| Formula | Method | Most stable charge with Fermi level in mid gap [e] | Highest stable charge [e] | Lowest stable charge [e] |
|---|---|---|---|---|
| atomic gold adsorbed on suspended monolayer 2H-WS2 subjected to 2% equibiaxial tension | HSE06 | 0.00 | 1 | 0.00 |